Calculated properties

Q: What does r2SCAN give for a (110)-oriented surface of Ba₄SbBr₅ (C2/m, #12) (19.0-Å-thick slab)?
A: The surface energy γ is 0.33 J m-2.